AlCd2InO5 (P63/mmc) | SevenNet-0 (machine-learned potential) | lowest optical phonon at the zone centre (negative if imaginary) -114.7 cm⁻¹
half-Heusler yttrium platinum antimonide | r²SCAN | lowest optical phonon at the zone centre (negative if imaginary) 125.1 cm⁻¹
C (Fd-3m), +0.5% biaxial strain in the (111) plane | PET-OMat-S (machine-learned potential) | lowest optical phonon at the zone centre (negative if imaginary) 1232 cm⁻¹
GeSi3 (R3m), -2% biaxial strain in the (0001) plane | PBE | lowest optical phonon at the zone centre (negative if imaginary) 93.75 cm⁻¹